Formula	Case	Functional	Remark	Stable charge with the Fermi level at the VBM of amorphous InGaZn4O7 [e]	Stable charge with the Fermi level at the CBM of amorphous InGaZn4O7 [e]
near-interface oxygen vacancy in a-Al2O3/a-InGaZn4O7	a-InGaZn4O7 side of interface 2, d = 0.2 Å	HISS	one site in one model; shallow levels aren't counted; a lower structure may be missing	2	0.00